LiZnAs (R-3m)
functional: LDA
remark: doubtful: it includes the strain energy of another functional's geometry
E_form: -0.34 eV/atom

BaMg2Cu2 (I4/mmm)
functional: PBEsol
incompressibility: 42 GPa

Mg2InNbO6 (R3)
functional: LDA
me*: 1.17 m0

SrIn2PbCl6 (R3)
functional: r2SCAN
me*: 1.17 m0

Sc6SiGeC2 (Fm-3m)
functional: HSE06
incompressibility: 115 GPa

Sc6ZnGeN8 (P-42m)
functional: PET-OMAD-S (machine-learned potential)
remark: without LO-TO splitting
highest phonon wavenumber at q = 0 (without LO–TO splitting): 687 1/cm

SnZr2S2Se4 (C2)
functional: HSE06+D3(BJ)
minimum optical phonon frequency ω_min at the Γ point (imaginary modes negative): 43.65 1/cm

RbSrMgIn (F-43m)
functional: optB86b-vdW
calculated band gap: 0.00 eV

Os3As2 (P-3m1)
functional: HSE06
E_form: 0.39 eV/atom

D022 Pd3In, (110)-plane biaxial strain: +2%
functional: SOGGA
atomic volume: 15.8 Å3/atom

CsAgAsCl6 (C2), +1% uniaxial strain along [001], other dimensions held
functional: PBEsol
remark: without LO-TO splitting
highest phonon wavenumber at q = 0 (without LO–TO splitting): 286 1/cm

Sn2STe (Pmn21)
functional: rVV10
atomic volume: 30.2 Å3/atom